* reaction Ti(N(CH3)2)2Cl2* → Ti(N(CH3)2)Cl2* + N(CH3)2* on Si-terminated C54-TiSi2(111) precovered with 7.3 CH3 per nm², 1.36 nm² cell: rev-vdW-DF2 (remark: this method missed its lab check on clean surfaces' barriers; the layer has a lower arrangement that the search missed; the surface itself rearranges; counts from the reactant's rearranged layer; the top may be too high, as its layer is in a higher form than the reactant's; may include a further rebuilding of the surface; a lower path, on which other bonds change too, may exist) energy of the transition state relative to the gas-phase reactant 2.84 eV
* clean (110)-oriented RuAl surface, C atom (bonded to H, 2 C and Co, and to Ru of the surface) of intact adsorbed CoCp2, coverage 1.00 per nm²: PBEsol ΔSCF on r²SCAN+rVV10 geometries (remark: not checked against measurements; partly dissociated, with a bond stretched by over 18%; may be in another magnetic state; at best metastable, as a reacted form is lower) core-level C 1s binding-energy shift (relative to C bonded to 4 H in gaseous CH4, after adding the adsorbate-free surface's work function) -1.72 eV
* KTaO3 (perovskite, 8 f.u. cell, 6 Nb in place of Ta), one quasi-random cell, stress-free, space group Cm: r²SCAN+rVV10 (remark: not checked against measurements; one mode may be slightly unstable) effective coordination number of Nb 5.5, largest displacement of Nb from its ideal site 0.17 Å, mean bond length of Ta 1.990 Å, shortest bond of Ta 1.936 Å, effective coordination number of Ta 5.8, largest displacement of Ta from its ideal site 0.10 Å
* a-InGaZnO4 (6.9 OH/nm²), surface Ga atom (bonded to 4 O, and to O of the adsorbate; 1.1 Å below the adsorbate-free surface's top heavy atom) beside the adsorbed product of the step O-MoF5* + H2O → O-MoF4(OH)* + HF (earlier: MoF6 binds at O-H and loses F as HF), coverage 0.86 per nm²: r²SCAN on r²SCAN+rVV10 geometries (remark: one small patch, and a learned potential made the glass; the surface is metastable, as it has a lower form; the product may have lower forms) Bader charge of Ga (ground state) 1.95 e, Bader charge of Ga (with the core hole, counting its charge) 2.36 e
* zirconium disilicide in Cmcm, vacancy-assisted titanium migration, on Zr's site, paired with a vacancy of Zr, axes c < a < b, rich limits set by the pure elements or spontaneous vacancies, ignoring other compounds: PBEsol on r²SCAN geometries (remark: the same calculation in r2SCAN missed its lab check; diffusion in real samples may be far faster) activation energy of diffusion with equilibrium vacancies (Zr-rich) 8.78 eV, activation energy of diffusion with equilibrium vacancies (Si-rich) 6.50 eV
* N_O substitutional defect near the SiO2/Al0.25Ga0.75N interface, polar-face model, 1.2 Å into the amorphous SiO2 from interface 2, the N face, (000-1), of Al0.25Ga0.75N against SiO2, at a site bonded to 2 Si: HSE (remark: one site in one model; includes a wider rearrangement of the stack; not converged with the cell's size; this method missed its lab check) vertical level above valence band of Al0.25Ga0.75N (charge +2 to +1) 1.70 eV, relaxation energy after the vertical transition (charge +2 to +1) 1.12 eV, vertical level above valence band of Al0.25Ga0.75N (charge +1 to +2) -0.03 eV, relaxation energy after the vertical transition (charge +1 to +2) 0.61 eV, mass-weighted displacement ΔQ between the charge states (+2/+1) 2.1 amu^½ Å
* dititanium nitride in P4_2/mnm, scandium dopant on a titanium site: r²SCAN magnetic moment of Sc 0 μB, relaxation volume 4.2 Å³, shortest Sc-N distance 2.13 Å
* amorphous SiO2 with 4.1 OH per nm², reaction O-H* + O-B(OEt)2* → (O)2B(OEt)* + EtOH (later ligand exchange; following O-H* + B(OEt)3 → O-B(OEt)2* + EtOH; the grafted B is bonded to one O of the surface), 1.45 nm² cell: rev-vdW-DF2//r²SCAN+rVV10 (remark: not checked against measurements; one patch of a glass that a learned potential made) reaction energy (to the separated products) 1.03 eV, reaction energy (to the adsorbed products, before desorption) 0.66 eV, desorption energy of the gaseous product 0.36 eV
* TiCl2(ads) → TiCl(ads) + Cl(ads) on Ti5Si3(0001) with mixed Si/Ti termination: optB88-vdW//rev-vdW-DF2 (remark: the same calculation in rev-vdW-DF2 missed its lab check; the program warned about an electronic state) activation barrier from the adsorbed reactant 0.33 eV
* m-hafnium oxide, complex formed by a zirconium dopant on a hafnium site and a fluorine dopant on an oxygen site, charge -1, on the O site with 3 Hf at 2.04 to 2.14 Å: r²SCAN Bader charge of O (mean over 2 atoms 3.2 Å from the defect's centre, the lower in value of 2 sorts there) -1.38 e, Bader charge of O (one atom 3.2 Å from the defect's centre, the higher in value of 2 sorts there) -1.30 e, Bader charge of Hf (one atom 3.2 Å from the defect's centre) 2.66 e, Bader charge of O (one atom 3.3 Å from the defect's centre) -1.30 e, Bader charge of O (one atom 3.5 Å from the defect's centre) -1.36 e, Bader charge of Hf (one atom 3.7 Å from the defect's centre) 2.61 e
* aqueous Ti-O scission with H2O2 as the etching species (no O-O cleavage, Ti(OH)F2-OTi(OH)3 cluster for TiO2), 3 further explicit waters, etchant at 1 mol/L, a path on which the metal first binds the new group: r²SCAN-D4/SMD//B3LYP-D4 (remark: this method missed its lab check; the change with temperature is unreliable; the metal has fewer neighbors than in many solids, so may react far more easily than its film; the metal may hold too few waters; ωB97M-V's barriers on metals are below measured ones; forms with a further bridge, which can be much lower, were left out) log10 of the Eyring rate per bond in s⁻¹ (80 °C, 1 mol/L of etchant) 6.7
* non-crystalline In-Ga oxide of metal composition In:Ga = 1:2, O atom (bonded to 2 In and 1 Ga; 2.90 Å from the defect) at an O vacancy (charge 0; the missing O was bonded to 2 In and 1 Ga; nearest metals Ga at 1.5 Å, In at 1.8 Å, In at 2.3 Å, Ga at 3.4 Å and Ga at 3.4 Å): r²SCAN (remark: such values missed their lab check; a learned potential made the glass) quadrupole coupling C_Q of ¹⁷O 4.99 MHz, field-gradient asymmetry η 0.46
* single V atom on freestanding monolayer 1H-WSe2 with one W and three adjacent Se atoms removed from the upper face, where it lands from below: r²SCAN+rVV10 (remark: this method missed its lab check) height above the sheet's mid-plane -0.15 Å
* amorphous-phase In2O3, O atom (bonded to 3 In; to 4 In without the defect; 3.02 Å from the defect) at an O vacancy (charge 0; the missing O was bonded to 4 In; nearest metals In at 1.9 Å, In at 2.1 Å, In at 2.3 Å, In at 2.8 Å and In at 3.9 Å): r²SCAN (remark: such values missed their lab check; a learned potential made the glass; the structure isn't a minimum in HSE06; it may ionize in a larger cell) quadrupole coupling C_Q of ¹⁷O 4.77 MHz, field-gradient asymmetry η 0.22
* bare cubic TaN(100), distorted, Cl atom (bonded to Ta, and to Ta of the surface; one of 4 alike) of intact adsorbed TaCl5, coverage 0.65 per nm²: r²SCAN+rVV10 (remark: the thin slab distorts; the surface is metastable, as it has a lower form) bond length Cl-Ta 2.51 Å, bond length Cl-Ta (to the surface) 2.48 Å, height above the adsorbate-free surface's top heavy atom 1.8 Å
* gaseous HNC, name: hydrogen isocyanide: G0W0@ωB97X-D3(BJ)//ωB97X-D3(BJ) binding energy of occupied level 1 (counted from the highest, with levels of like energy grouped) 12.3 eV, binding energy of occupied level 2 (counted from the highest, with levels of like energy grouped) 14.1 eV
* copper in Fm-3m, decohesion at a (100) layer of magnesium atoms substituting for copper, 3.92 Mg per nm² or 1 per 4 primitive cells of the plane, neutral cell, cut between atomic planes 1.79 Å apart, with Mg on the relaxed surface after cleaving: r²SCAN work function (of the face with Mg) 4.00 eV
* non-crystalline In-Zn oxide of metal composition In:Zn = 1:2, O atom (bonded to 3 In and 1 Zn; 2.73 Å from the defect) at an O vacancy holding one H (charge -1; as H on metal; the missing O was bonded to 3 In and 1 Zn; nearest metals In at 2.2 Å, In at 2.2 Å, Zn at 2.3 Å, In at 2.3 Å and In at 3.1 Å): r²SCAN (remark: such values missed their lab check; a learned potential made the glass; it may ionize in a larger cell; metals trap two of the electrons, and in HSE06 such forms are almost never as stable as charge +1) quadrupole coupling C_Q of ¹⁷O -1.64 MHz, field-gradient asymmetry η 0.65
* cubic gallium antimonide, antimony vacancy, in its lowest form at each charge: HSE (remark: not checked against measurements) relaxation volume (charge +1, Fermi level at the valence band top) -10.4 Å³, relaxation volume (charge +1, Fermi level at the conduction band bottom) 14.2 Å³, slope of the formation energy with tensile biaxial strain in the (001) plane (charge +1, Fermi level at the valence band top, minimum over orientations) 10 meV/%, slope of the formation energy with tensile biaxial strain in the (001) plane (charge +1, Fermi level at the valence band top, maximum over orientations) 100 meV/%, slope of the formation energy with tensile strain under uniaxial stress along [110] (charge +1, Fermi level at the valence band top, minimum over orientations) -13 meV/%, slope of the formation energy with tensile strain under uniaxial stress along [110] (charge +1, Fermi level at the valence band top, maximum over orientations) 110 meV/%
* (001)-oriented polar orthorhombic Hf0.5Zr0.5O2 (space group Pca2_1) between short-circuited titanium-terminated TiN(111) electrodes, 8 cation planes thick, ordered alloy, rock-salt TiN strained to fit the film, abrupt single-domain model, polarization counted from cubic fluorite, with Nb in place of the metal of the electrode's first plane at its top interface, at the bottom electrode: PBEsol on r²SCAN+rVV10 geometries (remark: the same calculation in r2SCAN+rVV10 missed its lab check; includes any change in the interface's bonding) change in the electron barrier on polarization switching (pointing away from the electrode minus toward it) 0.51 eV
* gaseous NbCl5, name: niobium pentachloride: binary-encounter-Bethe (BEB) theory on G0W0 levels//ωB97X-D3(BJ) (remark: not checked against measurements) total electron-impact ionization cross section at 12 eV 0.206 Å², total electron-impact ionization cross section at 15 eV 2.75 Å², total electron-impact ionization cross section at 20 eV 8.23 Å², total electron-impact ionization cross section at 30 eV 15.1 Å², total electron-impact ionization cross section at 50 eV 20.4 Å², total electron-impact ionization cross section at 70 eV 21.2 Å²
* Si(100)-(2×1) slab with one OH at the same end of every dimer in a row and one H at the opposite end, S atom (in F2S, which has no bond to the surface; bonded to 2 F; accepting an H bond from O) of reacted SF4 (split into F2S (with no bond to the surface) and 2 × F (on Si)), coverage 0.85 per nm²: r²SCAN ΔSCF on r²SCAN+rVV10 geometries (remark: its lab check passed, but had no case like this; the surface is metastable, as it has a lower form; other products may be lower; less sure, as electrons probably drifted into a level that the hole pulls down; a charge-transfer final state, so the main line may lie higher) core-level S 2p3/2 binding energy (from the vacuum level of the adsorbate-free surface, calibrated to one measured line) 170.40 eV
* 2H-WSe2 (P63/mmc) substitutionally doped with chlorine to 6.7×10²⁰ cm⁻³ (2.08% of the selenium sites), bulk layered crystal, periodic array of neutral dopants, at the undoped r2SCAN+rVV10 lattice, no spin-orbit coupling: LAK on r²SCAN+rVV10 geometries (remark: not checked against measurements) shift of the valence band edge on doping (aligned at the host's cores) -0.028 eV, spectral weight kept by the valence band edge 98 %, share of the valence band edge on Cl 0.2 %, spin splitting of the valence band edge (minority minus majority) 0.011 eV, shift of the conduction band edge on doping (aligned at the host's cores) -0.061 eV, spectral weight kept by the conduction band edge 94 %
* clean Si(001)-2×1, strained by +1.5% in its plane, neutral In atom on Si's site, 2.44 nm² cell: RPBE//r²SCAN+rVV10 (remark: r2SCAN+rVV10 missed its lab check; a bare dimer is flat rather than buckled in some state; may include the trapping of the dopant's carrier; on this stretched face a flat dimer may be lower) segregation energy from the ninth atomic layer to the top atomic layer (negative if favourable) -1.63 eV, segregation energy from the ninth atomic layer to the third atomic layer (between the dimer rows) (negative if favourable) -0.58 eV, segregation energy from the ninth atomic layer to the fourth atomic layer (between the dimer rows) (negative if favourable) -0.39 eV, segregation energy from the ninth atomic layer to the sixth atomic layer (negative if favourable) 0.03 eV